Calculated properties

Within LAK on r²SCAN geometries, an O atom (neighbours Ga at 1.91 Å (which has 4 O), Zn at 2.00 Å (3 O), In at 2.13 Å (5 O); 2.35 Å from the defect) at an O vacancy with one H 3.7 Å away (charge -1; as H on metal; the missing O was bonded to 1 In, 1 Ga and 2 Zn; the metals nearest to the vacant site are Zn at 1.6 Å, In at 2.0 Å, In at 2.2 Å, Zn at 2.3 Å and Ga at 3.0 Å) in amorphous In-Ga-Zn oxide (In:Ga:Zn = 4:2:3) (remark: such values missed their lab check; a learned potential made the glass; it may ionize in a larger cell; metals trap two of the electrons, and in HSE06 such forms are almost never as stable as charge +1) is found to have a quadrupole coupling C_Q of ¹⁷O of 4.62 MHz and a field-gradient asymmetry η of 0.66. Within r2SCAN, the Li_i-Sr_Hf complex in monoclinic hafnium(IV) oxide (net spin 1 μB at charge 0 and 0 μB at charge -1, in a metastable form at charge -1) (remark: one charge is never the lowest (negative U)) is found to have a mass-weighted displacement ΔQ between the charge states (0/-1) of 4.58 amu^½ Å and a largest displacement of an atom between the charge states (0/-1) of 0.29 Å. Within r2SCAN, the Ti_Ga-Li_Ga complex in beta-gallium sesquioxide (in its lowest form at each charge) (remark: not checked against measurements) is found to have a relaxation volume (charge -1, Fermi level at the valence band top) of 3.8 Å³, a relaxation volume (charge -1, Fermi level at the conduction band bottom) of -3.5 Å³, a slope of the formation energy with tensile biaxial strain in the (001) plane (charge -1, Fermi level at the valence band top) of -56 meV/% and a slope of the formation energy with tensile strain under uniaxial stress along [100] (charge -1, Fermi level at the valence band top) of -18 meV/%. polar Pca2₁ ZrO2 with cation-site fractions of 6.25% Ba and 6.25% W (stress-free, one quasi-random Zr28Ba2W2O64 cell, uniform polarization reversal with the polar and spacer layers swapping roles) was studied in r²SCAN+rVV10, where its volume per cation site (at the transition state) equals 35.16 Å³ and its calculated band gap (at the transition state) equals 3.0 eV.